We ran r2SCAN, on the structure from HSE06, of the electrons alone, at long wavelengths on Rb2LiScB2O6 in P-3m1 and found that its refractive index in r2SCAN is 1.757 and its birefringence in r2SCAN is 0.110.

When AlCuLi2Sb2 in P-4m2 is calculated with r2SCAN, on the structure from HSE06, of the electrons alone, at long wavelengths, the refractive index in r2SCAN is 3.858 and the birefringence in r2SCAN is 0.098.